Simulation summary

Crystal & Symmetry & System & Functional & Remark & Result & experimental value \\
\hline
RuNi & P4/mmm & - & DFT (PBE) & without LO-TO splitting & highest zone-center phonon frequency 236 cm⁻¹ & - \\
Ti4S7Se & Pm & - & PBE+D3(BJ) & - & density of states within about 0.4 eV of the Fermi level 0.235 states/eV per atom & - \\
Be3Zn3S4Se2 & Cm & +0.5% uniaxial strain along [001] & DFT (PBE) & - & mean electron effective mass 0.22 electron masses & - \\
RhPd & P4/mmm & - & SCAN & - & volume 14 Å³ per atom & - \\
KSn₂AsF₂ & P-6m2 & at a pressure of 2 GPa & DFT (PBEsol) & - & lattice constant a 3.785 Å; lattice constant c 10.09 Å; density 5.166 g/cm³; mean distance to the nearest neighbour 2.741 Å & - \\
GeHfO₄ & P2₁/m & - & LAK & doubtful: it includes the strain energy of another functional's geometry & formation energy -2.8 eV per atom & - \\
AgTe₂Se & I4/mmm & -1.5% strain applied along the [001] axis & DFT (r2SCAN) & - & mean transverse strain 0.455 % & - \\
cubic SrSnO₃ & - & +2% strain along the [001] axis, no transverse cell relaxation & DFT (PBE) & without LO-TO splitting & highest zone-center phonon frequency 647 cm⁻¹ & - \\
Ta₂NbN₃ & P-62m & - & DFT (PBEsol) & - & volume 11 Å³ per atom & - \\
Ta4TiN5 & P-6m2 & - & PET-OMat-S (machine-learned potential) & - & volume 11 Å³ per atom & - \\
Be3CS & P3m1 & -2.4% biaxial strain in the (0001) plane & PBE+D3(BJ) & - & energy relative to the unstrained cell 14.59 meV/atom; mean in-plane stress, positive in tension -10.06 GPa & - \\
ZrSnSe₄ & - & two-dimensional crystal, +1.5% in-plane biaxial strain & DFT (PBE) & - & energy relative to the unstrained cell 4.069 meV/atom; mean in-plane stress, positive in tension 0.982 N/m & - \\
Rb₂AuCuO₄ & Amm2 & - & SevenNet-0 (machine-learned potential) & - & bulk modulus 30 GPa & - \\
ferroelectric NaNO₂ & - & +1.6% strain applied along the [010] axis & DFT (PBE) & - & lowest optical phonon at the zone centre (negative if imaginary) 124.0 cm⁻¹ & - \\
TiO₂ & Fd-3m & (001)-plane biaxial strain: -1.2% & DFT (PBEsol) & - & theoretical smallest direct gap 3.285 eV & unstrained TiO2 (anatase, I41/amd): smallest direct gap 3.5 eV \\
NbMoN2 & P3m1 & at 8 GPa & DFT (PBE) & - & change in volume -3.423 % & - \\
Pt₃Te₂ & - & two-dimensional crystal, -1% in-plane biaxial strain & DFT (PBE) & - & mean distance to the nearest neighbour 2.663 Å; height between the outermost atoms 5.220 Å; shortest distance from Te to its first shell of neighbours 2.610 Å; longest distance from Te to its first shell of neighbours 2.742 Å & - \\
CoB & Pnma & -1% uniaxial strain along [100] & PET-OMAD-S (machine-learned potential) & - & energy relative to the unstrained cell 0.718 meV/atom; uniaxial stress, positive in tension -3.109 GPa & - \\
Cd₂SeTe & R3m & - & optB88-vdW & - & volume 33 Å³ per atom & - \\
In₂NAs & P3m1 & (0001)-plane biaxial strain: +1.5% & DFT (PBEsol) & - & density of states within about 0.4 eV of the Fermi level 0.147 states/eV per atom & - \\
RuCo₂ & P-3m1 & - & DFT (PBEsol) & not the ground state & density 10.55 g/cm³; mean distance to the nearest neighbour 2.470 Å; lattice constant a 2.554 Å; lattice constant c 6.102 Å; mean distance from the Ru site to its 12 nearest neighbours 2.554 Å & - \\
Ge₂SiC & Pmm2 & at a pressure of 3 GPa & DFT (PBE) & - & density of states within about 0.2 eV of the Fermi level 0.145 states/eV per atom & - \\
Hg₈SSe₄Te₃ & P3m1 & - & PET-OMat-S (machine-learned potential) & - & volume 33 Å³ per atom & - \\
Ga₅AlP₆ & Cm & (001) biaxial strain, ε∥ = +2%, ε⊥ = 0 & PET-OMAD-S+D3(BJ) (machine-learned potential) & - & energy relative to the unstrained cell 9.798 meV/atom; mean in-plane stress, positive in tension 3.828 GPa & - \\